RPBE//rev-vdW-DF2 gives H atom transfer from adsorbed CH3NH2 to the Al-terminated NiAl(100) surface, leaving CH3NH* (remark: not checked against measurements) an energy of reaction with all species adsorbed separately of -0.75 eV.
r2SCAN ΔSCF on r2SCAN+rVV10 geometries gives a C atom (in C3NiO3; bonded to O and Ni; one of 3 alike) of the adsorbed product of the step Ni(CO)4 → Ni(CO)3* + CO on α-cristobalite SiO2(101) slab with single (Q3) silanols at a coverage of 4.9 nm⁻² (0.61 nm⁻² coverage) (remark: not checked against measurements; the product may have lower forms) an initial-state contribution to the C 1s core-level shift relative to C bonded to O and Ni in gaseous Ni(CO)4 of -0.36 eV.
RPBE//r2SCAN+rVV10 predicts that the reaction Cu* + Br* + Hhfac(g) → Cu(hfac)* + HBr(g) at a top Cu atom (originally bonded to 3 Br) on CuBr(110) slab (cell area 1.78 nm²) (remark: not checked against measurements; a state may be metastable; the whole slab distorted, so it may not be the real surface) has a reaction energy of the ligand's uptake of 1.75 eV.
r2SCAN molecular dynamics predicts that one impact of a neutral 50 eV Ar atom on bare MgO(100) (incident along the normal, aimed at a point 0.1 Å from the middle of the widest gap between the top atoms, on a line that passes 1.40 Å from O at the top and 1.45 Å from Mg at the top, slab at 0 K, depths below the host's highest atom, negative above it) (remark: the total energy wasn't well conserved; one trajectory, not a mean) has a lattice kinetic energy of the slab at time 22.9 fs of 7.27 eV, a lattice kinetic energy of the slab at time 30 fs of 21.73 eV, a lattice kinetic energy of the slab at time 109.2 fs of 15.54 eV, a lattice kinetic energy of the slab at time 213.6 fs of 11.25 eV, a lattice kinetic energy of the slab at time 360.5 fs of 12.72 eV and a lattice kinetic energy of the slab at time 486.5 fs of 10.13 eV.
r2SCAN-D4/SMD//B3LYP-D4 with no outer waters gives the aqueous conversion of [Ge(C2O4)(H2O)] (distorted trigonal pyramidal, singlet, ligand bound by 2 carboxyl O) to [Ge(C2O4)(H2O)2] (seesaw, singlet, ligand bound by 2 carboxyl O) (balanced by liquid water; ligand, in any protonation state: oxalate) (remark: not checked against measurements) a standard Gibbs free energy change at 25 °C of 4.8 kJ mol⁻¹.
r2SCAN predicts that an extra Mo atom in amorphous SiO2 of low density (charge +2, mean over cells' lowest sites) (remark: this method missed its lab check; the glass is a bond-switching model) has a separation of the molybdenum atom from its closest neighbor of 2.17 Å.
HSE06 on r2SCAN geometries predicts that a Ga atom (bonded to 5 O at 1.85 to 2.07 Å) in amorphous In-Ga oxide (In:Ga = 1:1) (defect-free, quenched sample 8) (remark: such values missed their lab check; a learned potential made the glass) has a ⁷¹Ga quadrupole coupling C_Q (eQV_zz/h) of -13.4 MHz.
r2SCAN predicts that an O atom (bonded to 2 Ga and 1 Zn at 1.81 to 2.27 Å) in amorphous Ga-Zn mixed oxide with a molar Ga-to-Zn ratio of 5:1 (undefected host, quenched structure no. 7) (remark: such values missed their lab check; a learned potential made the glass; the sign means little, as η is near 1) has a NQCC C_Q for ¹⁷O of -4.65 MHz and a η (EFG) of 0.92.
optB86b-vdW gives a 3-layer stack of WSi2N4 in AbBcBbA BcCaCcB AbBcBbA stacking (bottom-up stacking notation, uppercase anions) (remark: not checked against measurements; this method probably binds layers somewhat too strongly) an interlayer binding energy Eb per interface of 27.48 meV Å⁻².
ωB97M-V/SMD//B3LYP-D4 predicts that Si-Si oxidation in SiF3-SiH3 (Si cluster model) by aqueous H2O2 + NH3 (microsolvated by 3 additional waters, 1 M etchant with its components preassociated, oxidation via a stepwise route) (remark: this method missed its lab check) has an electronic energy of the entrance-channel complex relative to the separated-reactant asymptote of -24.3 kJ mol⁻¹, a ΔE‡_el (separated reactants → TS1, Si-O bond formation) of -24.7 kJ mol⁻¹, a ΔEel (separated reactants → INT1 adduct) of -35.8 kJ mol⁻¹, a ΔE_elec of the H-transfer transition state TS2 vs. separated reactants of -19.3 kJ mol⁻¹, an electronic energy of the second intermediate (adduct) relative to the isolated reactants of -90.7 kJ mol⁻¹ and an electronic energy of the third transition state relative to the separated reactants (Si-O forms, Si-Si breaks, O-O breaks and H transfer) of -48.7 kJ/mol.
LAK on r2SCAN geometries gives an O atom (bonded to 1 In and 3 Zn; 3.08 Å from the defect) at interstitial H (charge -1; as H on metal; nearest metals Zn at 1.8 Å, In at 1.9 Å, In at 2.3 Å, Zn at 2.8 Å and Zn at 3.2 Å) in amorphous In-Zn mixed oxide with a molar In-to-Zn ratio of 1:2 (remark: such values missed their lab check; a learned potential made the glass; usually not the lowest form at this charge; includes a lasting rearrangement of the glass) a NQCC C_Q for ¹⁷O of -1.62 MHz.
r2SCAN gives S diffusing interstitially in Ti2N in P4_2/mnm, #136 (S on the N site with that atom kicked out in the ground state, at the highest saddle point for 3D diffusion, where S has 6 Ti and 1 N neighbors and host N is off-lattice) a partial charge on sulfur from Bader analysis of -1.59 e and a volume of the S atom's Bader basin of 17.9 Å³.